Calculated properties

Within DFT-PBEsol, Pb2SiSe4 (P21/c) (+1.5% biaxial strain in the (001) plane) is found to have a maximum first-shell bond length around selenium of 2.294 angstrom and a strain component in the direction normal to (001) of -1.383 %.

ordered MoS1.5Se0.5 (P2_1/m) (+0.5% [010] uniaxial strain) was studied in PBE+D3(BJ), where its maximum first-shell bond length around selenium equals 2.523 angstrom and its average lateral strain equals -0.092 %.

Hf2S7SeSn2 (Cm) (+2% (001) biaxial strain) was studied in DFT-PBEsol, where its maximum first-shell bond length around selenium equals 2.720 angstrom and its strain component in the direction normal to (001) equals -0.867 %.

Within DFT-PBEsol, Mg4SSe3 (Pm) (-3.6% uniaxial strain along [001]) is found to have a maximum first-shell bond length around selenium of 2.580 angstrom and an average lateral strain of 1.320 %.